Relaxed structures from a DFT study of these cases:
- an O vacancy with added 2 F near the interface of amorphous Al2O3 on β-Ga2O3(-201)
- an O vacancy near the interface of amorphous Al2O3 on β-Ga2O3(-201)

They can include metastable forms and reference structures, such as a clean host or a free molecule. Learned potentials proposed many of the starting structures, and made any amorphous part.

A periodic cell (Al48F2Ga60O161, charge +2), relaxed in r2SCAN:
271
Lattice="10.5862 0 0 0.3246 10.5813 0 0 0 25.3893" pbc="T T T"
Al 0.462 9.936 0.029
Ga 5.973 8.674 0.12
Ga 3.685 6.649 0.226
Ga 9.883 2.251 0.348
Ga 7.829 0.141 0.417
Ga 1.694 4.229 0.451
O 3.382 4.851 0.829
O 5.451 6.939 0.786
O 7.609 9.069 1.029
O 0.983 2.67 1.094
O 0.402 5.512 1.074
O 4.768 9.95 1.096
O 9.59 0.468 1.178
O 3.886 1.909 1.234
O 6.209 4.016 1.154
O 8.391 6.132 1.16
O 6.655 1.429 1.258
O 2.613 7.691 1.28
O 10.489 8.492 1.306
O 1.85 10.43 1.311
O 8.815 3.386 1.401
Ga 6.463 5.879 2.015
Ga 4.348 3.755 2.081
Ga 2.083 1.597 2.225
Ga 1.041 7.185 2.236
Ga 8.694 8.021 2.18
Ga 3.217 9.275 2.155
Ga 5.073 0.789 2.408
Ga 7.275 2.896 2.471
Ga 9.386 4.945 2.471
Ga 10.844 10.111 2.626
O 4.947 5.304 3.129
O 2.771 3.203 3.166
O 7.127 7.357 3.157
O 3.322 0.383 3.29
O 5.511 2.523 3.324
O 7.67 4.635 3.35
O 9.897 6.715 3.255
O 2.071 6.035 3.427
O 4.287 8.194 3.417
O 1.493 8.831 3.401
O 0.633 1.071 3.493
O 9.264 9.442 3.46
O 6.455 10.259 3.511
O 8.323 1.77 3.602
O 10.518 3.933 3.574
Ga 3.788 6.497 3.934
Ga 5.99 8.535 3.999
Ga 7.797 0.102 4.143
Ga 10.012 2.264 4.135
Ga 1.662 4.357 4.051
Ga 3.192 0.533 5.136
Ga 9.754 6.891 5.116
Ga 5.378 2.656 5.171
Ga 7.558 4.778 5.189
Ga 1.384 8.963 5.232
O 4.886 0.977 5.726
O 9.254 5.225 5.739
O 7.064 3.1 5.762
O 0.839 7.298 5.753
O 3.06 9.455 5.764
O 4.227 3.85 5.927
O 1.489 4.5 5.922
O 6.412 5.978 5.928
O 3.666 6.62 5.851
O 8.612 8.063 5.949
O 5.864 8.725 5.892
O 7.685 0.27 5.991
O 2.058 1.726 5.95
O 9.863 2.399 5.99
O 10.797 10.172 5.984
Ga 2.672 3.268 6.936
Ga 4.851 5.401 6.903
Ga 1.904 6.241 6.929
Ga 7.053 7.499 6.935
Ga 4.106 8.363 6.918
Ga 0.503 1.148 6.959
Ga 8.105 2.036 6.994
Ga 10.287 4.151 6.965
Ga 9.232 9.598 6.964
Ga 6.256 10.492 6.952
O 9.31 0.787 7.999
O 6.549 1.452 8.018
O 0.911 2.911 7.976
O 8.736 3.569 8.031
O 3.112 5.034 7.96
O 0.358 5.658 8.007
O 5.286 7.142 7.959
O 2.54 7.782 7.954
O 7.461 9.243 7.985
O 4.729 9.898 7.99
O 1.529 0.093 8.223
O 3.697 2.217 8.194
O 5.884 4.363 8.199
O 8.072 6.448 8.225
O 10.254 8.55 8.235
Ga 3.239 0.522 8.718
Ga 5.385 2.682 8.705
Ga 1.386 8.972 8.719
Ga 7.577 4.775 8.775
Ga 9.781 6.856 8.752
Ga 9.196 0.919 9.835
Ga 0.771 3.064 9.816
Ga 2.979 5.171 9.808
Ga 5.187 7.272 9.808
Ga 7.36 9.37 9.827
O 0.29 1.388 10.42
O 2.461 3.505 10.396
O 4.654 5.627 10.433
O 6.862 7.71 10.447
O 9.025 9.838 10.45
O 3.14 0.664 10.598
O 5.257 2.828 10.588
O 10.195 4.239 10.636
O 1.825 6.352 10.622
O 9.665 6.998 10.64
O 4.033 8.461 10.607
O 1.27 9.107 10.596
O 8.044 2.074 10.705
O 7.459 4.897 10.664
O 6.24 10.576 10.671
Ga 6.396 1.63 11.54
Ga 1.381 0.291 11.561
Ga 3.504 2.443 11.611
Ga 0.264 5.765 11.633
Ga 2.479 7.877 11.593
Ga 10.113 8.731 11.584
Ga 4.647 10.002 11.603
Ga 8.653 3.674 11.659
Ga 5.682 4.574 11.674
Ga 7.9 6.623 11.68
O 1.986 1.82 12.624
O 4.132 3.961 12.646
O 2.882 9.635 12.635
O 10.731 10.266 12.598
O 4.766 1.198 12.675
O 6.914 3.289 12.715
O 6.322 6.085 12.712
O 0.717 7.543 12.716
O 8.58 8.176 12.669
O 1.291 4.716 12.839
O 9.102 5.447 12.785
F 7.569 0.386 12.884
O 9.698 2.613 12.859
O 3.429 6.861 12.943
O 5.665 8.919 12.852
Ga 9.38 0.918 13.363
Ga 0.835 3.039 13.364
Ga 2.972 5.146 13.436
Ga 7.344 9.189 13.444
Ga 5.123 7.262 13.463
Al 2.773 9.789 14.395
Al 4.657 1.247 14.478
Al 6.877 3.417 14.516
Al 0.72 7.566 14.48
Al 9.104 5.583 14.623
O 6.306 1.765 14.926
O 4.426 10.191 14.909
O 1.261 0.292 15.114
O 9.058 0.915 15.141
O 8.52 3.951 15.099
O 0.185 6.025 15.102
O 2.185 8.282 15.145
O 0.708 2.925 15.187
O 5.643 4.55 15.194
O 2.855 5.066 15.246
F 10.136 8.839 15.173
O 7.266 9.506 15.239
O 3.51 2.336 15.313
O 7.952 6.795 15.326
O 5.292 7.404 15.317
Al 6.383 6.087 15.942
Al 1.854 1.761 15.987
Al 7.273 0.726 16.099
Al 4.042 3.91 16.093
Al 9.649 2.819 16.235
Al 5.444 9.09 16.164
Al 10.538 10.467 16.189
Al 1.366 5.186 16.481
Al 8.214 8.426 16.488
O 5.614 0.157 17.005
O 7.942 2.258 16.993
Al 2.321 8.362 16.966
O 0.07 1.42 17.119
O 10.553 4.116 17.211
O 8.706 10.193 17.172
O 1.517 6.823 17.346
O 3.914 9.113 17.256
O 2.678 4.217 17.42
O 6.732 5.213 17.44
O 6.659 8.107 17.372
O 1.032 9.541 17.393
O 2.581 1.096 17.53
O 9.358 6.259 17.458
O 5.049 3.389 17.645
O 9.482 7.721 17.597
Al 4.077 0.211 17.916
Al 6.897 3.289 18.072
Al 1.06 0.494 18.307
Al 8.014 5.724 18.457
Al 3.819 4.089 18.73
Al 0.44 7.418 18.792
Al 7.803 0.497 18.853
Al 10.216 4.117 18.939
O 8.421 4.098 18.973
O 6.608 1.834 19.151
Al 6.603 8.258 19.162
O 4.192 5.546 19.648
O 10.755 5.737 19.6
O 2.117 7.908 19.619
O 4.358 0.432 19.66
O 7.536 6.812 19.716
O 4.907 8.328 19.714
O 7.571 9.598 19.702
O 9.182 0.669 19.861
O 0.472 2.868 19.858
O 1.191 0.168 19.958
O 3.48 2.919 20.002
O 10.331 8.578 19.963
Al 3.611 7.15 20.127
Al 5.203 2.041 20.29
Al 1.942 3.062 20.84
Al 4.405 9.707 20.806
Al 10.539 1.277 20.921
O 5.821 3.693 20.939
Al 1.246 9.12 20.896
Al 9.081 9.589 20.902
Al 5.038 5.273 21.339
Al 0.349 5.802 21.352
Al 8.014 6.499 21.424
O 1.684 4.643 21.696
O 9.248 5.225 21.833
O 4.088 6.834 21.804
O 2.919 9.417 21.783
O 8.66 8.033 21.946
O 10.612 10.244 21.928
O 5.394 1.451 21.974
O 1.571 1.811 21.964
O 6.415 6.235 22.042
O 0.928 7.317 22.018
O 5.565 9.295 22.064
O 9.496 2.203 22.227
O 8.152 10.559 22.296
Al 6.17 0.049 22.747
Al 5.618 3.11 22.765
O 4.308 4.383 22.757
Al 5.486 7.628 22.829
Al 8.894 3.722 22.903
Al 9.257 0.65 23.227
Al 2.674 4.743 23.194
O 7.195 3.697 23.481
Al 3.108 9.402 23.58
Al 1.744 1.71 23.692
Al 8.634 8.271 23.705
Al 0.994 7.359 23.756
O 6.921 7.937 23.99
O 3.062 0.522 24.105
O 2.078 3.392 24.166
O 2.212 6.122 24.226
O 9.876 7.024 24.244
O 4.277 8.152 24.184
O 1.527 8.948 24.27
O 0.237 1.023 24.362
O 5.283 2.401 24.405
O 9.763 4.135 24.405
O 9.411 9.723 24.4
O 6.208 10.48 24.497
O 8.263 1.665 24.67
Al 4.498 0.96 25.147
Al 6.825 2.877 25.147
Al 9.586 5.641 25.301

A periodic cell (Al48F2Ga60O161, charge +2), relaxed in HSE06:
271
Lattice="10.5862 0 0 0.3246 10.5813 0 0 0 25.3893" pbc="T T T"
Al 0.465 9.926 0.037
Ga 5.966 8.686 0.132
Ga 3.671 6.658 0.219
Ga 7.838 0.145 0.439
Ga 9.878 2.25 0.363
Ga 1.681 4.233 0.441
O 3.371 4.854 0.805
O 5.442 6.947 0.776
O 7.608 9.074 1.028
O 0.985 2.668 1.082
O 0.395 5.512 1.077
O 4.76 9.953 1.104
O 9.594 0.469 1.184
O 3.882 1.907 1.233
O 6.205 4.013 1.152
O 8.388 6.133 1.167
O 6.654 1.434 1.258
O 2.611 7.69 1.29
O 10.488 8.493 1.317
O 1.847 10.426 1.317
O 8.818 3.386 1.416
Ga 6.456 5.89 2.005
Ga 4.341 3.764 2.067
Ga 2.078 1.602 2.227
Ga 1.038 7.189 2.24
Ga 8.692 8.026 2.186
Ga 3.213 9.277 2.157
Ga 5.068 0.797 2.407
Ga 7.271 2.905 2.472
Ga 9.381 4.949 2.475
Ga 10.846 10.111 2.63
O 2.765 3.216 3.147
O 4.938 5.314 3.105
O 7.118 7.366 3.144
O 3.32 0.391 3.292
O 5.509 2.526 3.323
O 9.896 6.718 3.26
O 7.668 4.639 3.354
O 2.072 6.039 3.429
O 4.287 8.197 3.418
O 1.49 8.835 3.407
O 0.626 1.081 3.482
O 9.257 9.454 3.451
O 6.454 10.265 3.508
O 8.32 1.775 3.603
O 10.519 3.936 3.575
Ga 3.788 6.501 3.929
Ga 1.661 4.362 4.046
Ga 5.989 8.543 3.996
Ga 7.794 0.109 4.143
Ga 10.008 2.269 4.133
Ga 3.211 0.525 5.139
Ga 9.772 6.884 5.122
Ga 5.397 2.648 5.17
Ga 7.575 4.771 5.194
Ga 1.401 8.958 5.238
O 4.904 0.971 5.721
O 9.271 5.218 5.735
O 0.858 7.292 5.749
O 7.08 3.094 5.759
O 3.686 6.613 5.848
O 3.078 9.447 5.757
O 4.25 3.839 5.934
O 1.509 4.493 5.918
O 6.434 5.97 5.938
O 5.882 8.719 5.889
O 7.701 0.263 5.991
O 2.079 1.715 5.954
O 9.88 2.392 5.989
O 8.635 8.055 5.958
O 10.817 10.165 5.99
Ga 2.691 3.261 6.929
Ga 4.869 5.397 6.898
Ga 1.922 6.237 6.931
Ga 7.071 7.498 6.933
Ga 4.123 8.36 6.918
Ga 0.52 1.143 6.956
Ga 8.123 2.033 6.996
Ga 10.304 4.147 6.965
Ga 9.249 9.597 6.963
Ga 6.274 10.488 6.955
O 2.553 7.785 7.944
O 9.328 0.786 8.001
O 6.561 1.455 8.005
O 0.93 2.909 7.972
O 8.748 3.572 8.018
O 3.131 5.032 7.956
O 0.369 5.662 7.994
O 5.302 7.142 7.959
O 7.478 9.243 7.989
O 4.741 9.899 7.978
O 1.551 0.088 8.218
O 3.715 2.212 8.193
O 5.903 4.359 8.197
O 8.092 6.446 8.224
O 10.277 8.549 8.231
Ga 3.257 0.518 8.719
Ga 5.402 2.68 8.699
Ga 9.799 6.86 8.745
Ga 1.404 8.973 8.721
Ga 7.594 4.774 8.768
Ga 9.237 0.899 9.84
Ga 0.814 3.042 9.812
Ga 3.026 5.152 9.803
Ga 5.223 7.261 9.807
Ga 7.396 9.364 9.834
O 0.331 1.369 10.412
O 2.499 3.492 10.389
O 4.697 5.615 10.429
O 6.898 7.7 10.437
O 9.064 9.82 10.447
O 3.17 0.646 10.597
O 5.292 2.816 10.581
O 10.243 4.213 10.635
O 1.878 6.333 10.62
O 9.707 6.996 10.633
O 4.085 8.445 10.629
O 1.306 9.096 10.598
O 8.082 2.053 10.705
O 7.498 4.886 10.656
O 6.277 10.569 10.673
Ga 6.429 1.623 11.532
Ga 1.413 0.279 11.571
Ga 3.539 2.428 11.602
Ga 8.693 3.652 11.644
Ga 0.311 5.75 11.605
Ga 2.519 7.866 11.587
Ga 10.145 8.723 11.603
Ga 4.694 9.993 11.614
Ga 5.727 4.564 11.673
Ga 7.935 6.628 11.668
O 2.019 1.817 12.619
O 4.171 3.95 12.633
O 2.917 9.62 12.636
O 10.756 10.268 12.599
O 4.781 1.189 12.657
O 6.954 3.279 12.699
O 9.158 5.448 12.732
O 6.366 6.078 12.71
O 0.779 7.518 12.699
O 8.603 8.171 12.678
O 1.33 4.705 12.842
F 7.612 0.361 12.905
O 9.741 2.58 12.851
O 3.481 6.848 12.944
O 5.74 8.919 12.865
Ga 9.401 0.901 13.402
Ga 0.866 3.027 13.364
Ga 3.018 5.132 13.423
Ga 5.173 7.271 13.453
Ga 7.403 9.179 13.537
Al 2.835 9.756 14.396
Al 4.653 1.237 14.458
Al 6.935 3.397 14.509
Al 9.178 5.558 14.536
Al 0.839 7.513 14.455
O 6.299 1.762 14.85
O 4.471 10.172 14.884
O 8.597 3.949 14.979
O 1.329 0.29 15.091
O 0.229 6 15.088
O 2.288 8.239 15.145
F 10.306 8.768 15.085
O 9.094 0.891 15.192
O 0.74 2.933 15.198
O 5.695 4.525 15.184
O 2.9 5.07 15.241
O 3.535 2.336 15.324
O 8.037 6.729 15.319
O 5.395 7.398 15.31
O 7.331 9.491 15.332
Al 6.435 6.039 15.877
Al 1.882 1.768 15.997
Al 7.157 0.85 16.133
Al 4.061 3.917 16.089
Al 10.688 10.412 16.105
Al 9.633 2.821 16.192
Al 5.545 9.106 16.177
Al 1.372 5.161 16.452
Al 8.317 8.134 16.564
O 7.846 2.484 16.836
O 5.532 0.254 16.945
Al 2.398 8.306 16.978
O 0.086 1.397 17.103
O 9.267 9.635 17.137
O 10.482 4.191 17.18
O 1.502 6.8 17.322
O 3.983 9.08 17.253
O 2.641 4.179 17.403
O 6.912 5.321 17.398
O 6.719 8.176 17.428
O 1.171 9.521 17.355
O 8.041 0.072 17.483
O 2.59 1.096 17.539
O 5.071 3.578 17.643
O 9.312 7.082 17.695
Al 4.063 0.188 17.909
Al 6.928 3.468 18.035
Al 1.075 0.469 18.286
Al 8.2 5.904 18.425
Al 3.783 4.143 18.723
Al 0.341 7.364 18.732
Al 10.209 4.078 18.92
O 8.446 4.212 18.953
O 6.563 1.985 19.149
Al 7.639 0.593 19.175
Al 6.585 8.252 19.212
O 10.688 5.709 19.571
O 2.072 7.881 19.601
O 4.364 0.448 19.654
O 4.136 5.571 19.675
O 4.877 8.338 19.735
O 0.453 2.843 19.846
O 7.483 6.794 19.758
O 7.487 9.605 19.849
O 1.126 0.151 19.941
O 10.281 8.559 19.914
O 9.106 0.675 20.009
O 3.453 2.943 19.978
Al 3.569 7.176 20.159
Al 5.149 2.11 20.3
Al 1.913 3.06 20.829
Al 4.395 9.726 20.808
Al 1.213 9.082 20.855
Al 10.532 1.246 20.958
O 5.775 3.728 20.976
Al 9.075 9.549 20.954
Al 0.302 5.791 21.331
Al 4.995 5.299 21.367
Al 7.971 6.475 21.449
O 1.645 4.638 21.676
O 9.22 5.208 21.843
O 4.062 6.851 21.825
O 2.894 9.407 21.752
O 10.61 10.194 21.947
O 5.408 1.467 21.959
O 1.563 1.8 21.952
O 0.894 7.301 21.995
O 8.655 8.001 21.964
O 6.378 6.241 22.087
O 5.516 9.32 22.096
O 9.502 2.188 22.266
O 8.141 10.522 22.36
Al 6.149 0.058 22.767
Al 5.596 3.128 22.777
O 4.266 4.39 22.775
Al 5.462 7.646 22.848
Al 8.883 3.707 22.927
Al 2.628 4.745 23.183
Al 9.253 0.635 23.257
O 7.182 3.681 23.493
Al 3.09 9.396 23.556
Al 1.725 1.705 23.686
Al 0.966 7.36 23.735
Al 8.615 8.284 23.716
O 6.902 7.965 23.994
O 3.045 0.518 24.09
O 2.039 3.392 24.149
O 2.173 6.12 24.214
O 9.857 7.028 24.248
O 4.247 8.148 24.189
O 1.517 8.938 24.261
O 0.233 1.011 24.368
O 5.264 2.396 24.403
O 9.745 4.141 24.419
O 9.414 9.716 24.425
O 6.179 10.487 24.509
O 8.262 1.662 24.686
Al 4.475 0.956 25.146
Al 6.808 2.857 25.154
Al 9.58 5.647 25.308

A periodic cell (Al48F2Ga60O161), relaxed in HSE06:
271
Lattice="10.5862 0 0 0.3246 10.5813 0 0 0 25.3893" pbc="T T T"
Al 0.465 9.94 0.033
Ga 5.967 8.689 0.116
Ga 3.674 6.663 0.215
Ga 7.839 0.147 0.429
Ga 9.876 2.26 0.352
Ga 1.687 4.242 0.443
O 3.376 4.859 0.816
O 5.445 6.947 0.772
O 7.605 9.08 1.026
O 0.985 2.675 1.079
O 6.207 4.013 1.148
O 0.395 5.519 1.069
O 4.762 9.954 1.103
O 9.594 0.474 1.181
O 3.885 1.91 1.232
O 8.385 6.132 1.165
O 6.65 1.432 1.257
O 2.612 7.695 1.289
O 10.488 8.499 1.317
O 1.849 10.431 1.317
O 8.818 3.387 1.418
Ga 6.454 5.89 2.005
Ga 4.342 3.762 2.07
Ga 2.076 1.604 2.224
Ga 1.036 7.195 2.242
Ga 8.688 8.032 2.183
Ga 3.215 9.281 2.159
Ga 5.069 0.794 2.408
Ga 7.268 2.902 2.47
Ga 9.374 4.953 2.476
Ga 10.843 10.114 2.628
O 2.763 3.217 3.142
O 4.937 5.315 3.103
O 7.115 7.368 3.139
O 3.319 0.391 3.291
O 5.505 2.526 3.323
O 9.889 6.722 3.255
O 7.661 4.64 3.351
O 2.072 6.033 3.41
O 4.291 8.192 3.409
O 1.486 8.838 3.406
O 9.252 9.458 3.445
O 0.623 1.085 3.473
O 6.455 10.259 3.503
O 8.32 1.769 3.594
O 10.522 3.935 3.556
Ga 3.783 6.499 3.929
Ga 1.659 4.361 4.047
Ga 5.988 8.54 4.006
Ga 10.005 2.272 4.128
Ga 7.791 0.107 4.152
Ga 3.207 0.524 5.146
Ga 9.756 6.889 5.126
Ga 5.386 2.644 5.179
Ga 7.562 4.775 5.197
Ga 1.385 8.959 5.244
O 4.904 0.96 5.714
O 7.077 3.088 5.739
O 9.268 5.21 5.708
O 0.855 7.28 5.72
O 3.073 9.438 5.736
O 3.669 6.604 5.831
O 2.069 1.717 5.941
O 4.234 3.839 5.92
O 1.503 4.487 5.907
O 6.418 5.974 5.927
O 8.613 8.063 5.943
O 5.87 8.717 5.888
O 7.689 0.264 5.993
O 9.877 2.399 5.974
O 10.798 10.168 5.976
Ga 2.68 3.258 6.94
Ga 4.853 5.394 6.903
Ga 1.912 6.233 6.926
Ga 4.109 8.36 6.915
Ga 0.51 1.144 6.959
Ga 8.11 2.034 6.994
Ga 10.292 4.141 6.962
Ga 7.057 7.501 6.952
Ga 9.233 9.596 6.985
Ga 6.268 10.485 6.983
O 5.266 7.128 7.936
O 2.537 7.786 7.92
O 9.328 0.805 7.977
O 6.548 1.461 8
O 0.924 2.905 7.965
O 8.731 3.575 7.995
O 3.114 5.025 7.954
O 0.362 5.654 7.965
O 7.468 9.238 7.999
O 4.721 9.898 7.972
O 1.554 0.075 8.19
O 3.717 2.195 8.175
O 5.893 4.338 8.171
O 8.105 6.414 8.174
O 10.294 8.512 8.177
Ga 3.244 0.514 8.743
Ga 5.388 2.674 8.731
Ga 9.796 6.841 8.741
Ga 1.397 8.969 8.732
Ga 7.574 4.767 8.772
Ga 9.225 0.936 9.831
Ga 0.812 3.041 9.823
Ga 2.994 5.145 9.822
Ga 5.146 7.257 9.797
Ga 7.412 9.323 9.898
O 6.85 7.627 10.308
O 9.125 9.821 10.306
O 0.336 1.36 10.385
O 2.508 3.465 10.369
O 4.676 5.589 10.404
O 3.17 0.644 10.606
O 5.276 2.793 10.599
O 10.234 4.212 10.601
O 7.452 4.861 10.634
O 1.848 6.333 10.606
O 9.69 6.969 10.608
O 4.026 8.444 10.623
O 1.294 9.115 10.582
O 8.059 2.071 10.693
O 6.284 10.541 10.716
Ga 1.392 0.277 11.589
Ga 6.426 1.615 11.577
Ga 3.527 2.429 11.646
Ga 0.284 5.756 11.633
Ga 7.892 6.607 11.615
Ga 10.133 8.722 11.569
Ga 4.661 9.976 11.638
Ga 8.689 3.657 11.669
Ga 5.699 4.558 11.694
Ga 2.464 7.861 11.651
O 8.343 8.388 12.24
O 1.99 1.825 12.609
O 4.132 3.971 12.636
O 2.897 9.638 12.647
O 10.722 10.254 12.592
O 4.775 1.183 12.699
O 6.914 3.257 12.725
O 9.09 5.323 12.669
O 6.351 6.082 12.691
O 0.798 7.564 12.679
O 9.75 2.542 12.832
O 1.317 4.692 12.826
F 7.614 0.416 12.92
O 3.488 6.832 12.937
O 5.667 8.901 12.882
Ga 0.845 3.033 13.391
Ga 9.435 0.886 13.467
Ga 2.972 5.156 13.468
Ga 5.16 7.244 13.494
Ga 7.361 9.208 13.473
F 9.424 7.287 13.915
Al 2.761 9.732 14.421
Al 4.67 1.192 14.516
Al 6.933 3.369 14.547
Al 9.167 5.612 14.558
Al 0.452 7.632 14.581
O 6.318 1.723 14.943
O 4.433 10.137 14.921
O 8.589 3.931 15.012
O 1.289 0.274 15.114
O 2.091 8.254 15.137
O 9.06 0.966 15.22
O 0.732 2.909 15.212
O 5.685 4.48 15.246
O 0.279 5.911 15.168
O 3.528 2.291 15.348
O 2.923 5.03 15.269
O 5.334 7.347 15.342
O 7.288 9.454 15.264
O 7.957 6.581 15.532
O 9.994 8.793 15.605
Al 1.843 1.709 15.995
Al 6.372 6.009 16.003
Al 4.056 3.863 16.117
Al 7.279 0.731 16.168
Al 9.642 2.826 16.213
Al 5.543 9.046 16.182
Al 10.416 10.379 16.328
Al 1.379 5.189 16.463
Al 8.445 8.201 16.47
Al 2.29 8.352 16.936
O 5.608 0.151 17.014
O 7.922 2.383 16.969
O 0.089 1.409 17.148
O 10.503 4.179 17.211
O 3.921 9.065 17.244
O 8.672 10.328 17.321
O 2.658 4.199 17.439
O 1.51 6.818 17.384
O 6.737 8.131 17.387
O 2.601 1.073 17.547
O 6.797 5.259 17.532
O 1.057 9.523 17.507
O 5.061 3.458 17.685
O 9.293 7.174 17.785
Al 4.074 0.152 17.897
Al 6.945 3.415 18.096
Al 1.09 0.49 18.317
Al 8.164 5.936 18.4
Al 3.802 4.112 18.74
Al 0.335 7.402 18.738
Al 7.775 0.512 18.91
Al 10.217 4.109 18.932
O 8.464 4.253 18.977
O 6.633 1.905 19.162
Al 6.614 8.269 19.155
O 10.714 5.732 19.59
O 4.365 0.437 19.651
O 4.16 5.554 19.683
O 2.088 7.899 19.676
O 4.902 8.337 19.72
O 7.46 6.805 19.765
O 7.53 9.618 19.774
O 0.453 2.869 19.877
O 10.301 8.588 19.95
O 1.161 0.194 19.981
O 9.129 0.678 19.955
O 3.471 2.932 20.014
Al 3.596 7.169 20.134
Al 5.205 2.061 20.27
Al 1.927 3.066 20.837
Al 4.403 9.713 20.794
Al 10.524 1.272 20.937
Al 1.232 9.114 20.858
Al 9.066 9.587 20.91
O 5.803 3.709 20.966
Al 5.025 5.291 21.349
Al 0.32 5.809 21.334
Al 7.98 6.487 21.428
O 1.659 4.65 21.69
O 4.09 6.854 21.814
O 2.913 9.433 21.776
O 9.23 5.226 21.856
O 8.651 8.017 21.95
O 5.406 1.461 21.963
O 1.561 1.827 21.976
O 0.895 7.304 22.03
O 10.606 10.232 21.951
O 6.4 6.225 22.104
O 5.534 9.312 22.083
O 9.49 2.201 22.262
O 8.145 10.525 22.357
Al 6.154 0.056 22.75
Al 5.603 3.121 22.755
O 4.285 4.394 22.767
Al 5.476 7.641 22.83
Al 8.882 3.725 22.913
Al 9.262 0.64 23.235
Al 2.649 4.756 23.179
O 7.184 3.682 23.491
Al 3.099 9.408 23.562
Al 1.731 1.72 23.694
Al 8.623 8.298 23.691
Al 0.974 7.366 23.754
O 6.912 7.97 23.992
O 3.045 0.529 24.108
O 2.055 3.408 24.16
O 2.196 6.129 24.225
O 4.262 8.158 24.19
O 9.859 7.043 24.26
O 1.527 8.947 24.274
O 0.235 1.027 24.373
O 5.265 2.404 24.399
O 9.739 4.143 24.421
O 9.418 9.726 24.423
O 6.181 10.491 24.5
O 8.259 1.667 24.689
Al 4.484 0.964 25.143
Al 6.81 2.864 25.142
Al 9.578 5.654 25.303
